Compound & Space group & System & Functional & Result \\
\hline
KBr3 & No. 62 & - & DFT-r2SCAN & ρ_calc 3.48 g cm⁻³; formation energy ΔEcp relative to the most competing phases -32 meV atom⁻¹; cohesive energy of the solid 2.25 eV atom⁻¹ \\
BiBO3 & No. 167 & - & a calculation of effective masses (r2SCAN on HSE06's structure, without spin-orbit coupling) & minimum eigenvalue of the hole effective-mass tensor 0.52 m_0; hole effective mass in the heaviest direction 1.05 m_0; energy separation to the next band at the valence band maximum 2.03 eV; minimum interband spacing to the next-higher band over near-edge electron states 0.64 eV; minimum splitting between the top two valence bands near the VBM 1.93 eV \\
Ti2CH2 & No. 164 & element: Ti & r2SCAN, with a core hole & mean Ti 2p3/2 BE (with core hole) 454.42 eV; range of Ti 2p3/2 core-level binding energies across sites 0.00 eV \\
SmNaSe2 & No. 166 & - & full matrix elements in PBEsol, on HSE06's bands & μe from full e–ph matrix elements 50 cm² V⁻¹ s⁻¹; mobility of holes computed using the full matrix elements 15 cm² V⁻¹ s⁻¹ \\
YPd2Tl & Fm-3m & - & DFT-r2SCAN & magnetization M 0.00 Bohr magnetons per atom \\
Ti2BaRaO6 & No. 160 & - & DFT-r2SCAN & formation energy from the elements -3.35 eV atom⁻¹ \\
NbTiLaO6 & No. 33 & - & r2SCANh & formation energy from the elements -3.42 eV atom⁻¹ \\
ZnPtSr2Ge2 & No. 187 & - & DFT-PBEsol & ρ_calc 6.75 g cm⁻³; DOS at the Fermi level 0.77 per eV per atom \\